DFT results

formula	case	method	remark	binding energy (positive if bound) relative to interstitial F 8.1 Å into the Si (Fermi level at the VBM of Si) [eV]	binding energy (positive if bound) relative to interstitial F 8.1 Å into the Si (Fermi level at mid-gap of Si) [eV]	binding energy (positive if bound) relative to interstitial F 8.1 Å into the Si (Fermi level at the CBM of Si) [eV]
Si dangling bond (backed by two Si and one O) with added F near the interface of SiO2 on Si(001) (model 3)	0.8 Å from interface 2 on the Si side	DFT (r2SCAN)	one site in one model; the site was built around H, so may be tight; a lower structure may be missing; not checked against measurements	2.28	2.93	3.12